Simulation summary

We ran r²SCAN on LaZrCo2Ge2 [P-3m1] (remark: without LO-TO splitting) and found that its highest Γ-point phonon frequency is 241 cm^-1.
We ran GGA-PBEsol on Ca2Cu2AsSb [P-6m2] (ε_biax = -2.4% in the (10-10) plane) and found that its V/N is 20.3 Å³ per atom.
We ran LDA on WV3S8 [P-6m2] and found that its total magnetic moment per atom is 0.03 Bohr magnetons per atom.
We ran r²SCAN on CsLiPtF6 [P312] (remark: doubtful) and found that its CBM effective mass is 4.99 m_e.
When Sr2As [I4/mmm] is calculated with r2SCAN+D4, the theoretical band gap is 0.00 eV.
We ran GGA-PBEsol on Cs2PdSe2 [Immm] and found that its formation energy from the elements is -0.91 eV per atom.
When DyMn2GeSi [I4mm] is calculated with HSE, the theoretical band gap is 0.00 eV.
We ran r²SCAN on TaIrPtAl [R3m] (remark: doubtful: it relaxed to a cell whose proportions differ from the given one's by over 8%) and found that its DOS within ~0.4 eV of EF is 0.508 states/eV per atom and its maximum zone-centre vibrational frequency of the computational cell is 332.2 cm^-1.